{"formula": "AlILa₂Ni", "sg": "P6₃/mmc, hexagonal", "case": "without spin polarization", "xc": "r2SCAN", "ΔEf [eV/atom]": -0.9}